Calculated properties

formula	symmetry	system	theory	volume [Å³/atom]
ScSn2NbO6	Amm2	-	MACE-MPA-0 (machine-learned potential)	15
Pb7S4Se3	R-3m	R-3m-type order, 14% pairs of dissimilar atoms	AM05	27